DFT results

1. Cu2CdGeS2Se2 (space group C2, no. 5): r²SCAN+rVV10+SOC average volume per atom 21.1 A^3/atom
2. intermetallic VFe2Rh (space group I4/mmm, no. 139): MACE-MPA-0 (machine-learned potential) bulk modulus K 170 GPa
3. Pb4GeS4Se (space group R3m): r²SCAN formation energy from the elements -0.57 eV atom⁻¹
4. lanthanum ruthenium aluminum oxide La2RuAlO6 (space group R-3, no. 148): PBEsol+DMFT long-time d-shell moment in the paramagnet (maximum over sites) 0.888 μ_B, max. instantaneous d moment 1.367 μ_B